crystal; case; functional; remark; core-level Ru 3d5/2 binding-energy shift (relative to the substrate's own line) [eV]
bare RuAl(110); "surface Ru atom (bonded to H, 6 Al and 4 Ru, and to C of the adsorbate; 0.1 Å above the adsorbate-free surface's top heavy atom; one of 2 alike) beside reacted GaMe3 (split into CH3Ga (on Ru), CH3 (on Ru) and CH3 (on Al and Ru)), coverage 1.00 per nm²"; RPBE ΔSCF on r2SCAN+rVV10 geometries; "its lab check passed, but had no case like this; other products may be lower"; 0.09